With DFT-PBEsol, we obtain for Co6Fe4NiPt (Fmm2) a cell volume per atom of 11.2 Å³/atom. With revTPSS, we obtain for an atomically thin sheet of Bi3SbS6 (remark: doubtful) an ionization potential of 6.18 eV. Calculations on AgBiO2 (R-3m) with DFT-r2SCAN yield a cell volume per atom of 18.4 Å³/atom. Calculations on the point defect Ge_P in Al4PAsSb2 (R3m) (substituted fraction x = 1/4) with DFT (LDA) yield a calculated largest energy gap near the Fermi level of 0.671 eV and a calculated HOMO-LUMO energy gap ΔEHL of 0.000 eV.